First-principles data

| compound | symmetry | theory | density of states within about 0.4 eV of the Fermi level [states/eV per atom] |
|---|---|---|---|
| Au2In3Sn | R-3m, #166 | vdW-DF-C09 | 0.329 |